crystal; space group; system; functional; result
elpasolite Cs₂NaBiF₆; -; -; DFT-HSE06; calculated band gap 6.46 eV
cubic LaAlO3; Pm-3m; +0.75% biaxial strain in the (001) plane; MACE-MPA-0+D3(BJ) (machine-learned potential); lowest zone-center optical phonon frequency (negative if imaginary) 130.7 cm-1
C14 ZrMn₂; P6₃/mmc; under uniaxial strain of -0.75% in the [112̄0] direction; PET-OMat-S (machine-learned potential); "strain energy per atom 0.163 meV/atom; uniaxial stress (tension positive) -0.511 GPa"
B1 scandium nitride; -; -; DFT-PBE; DOS near EF (about ±0.2 eV) 0.023 states/eV per atom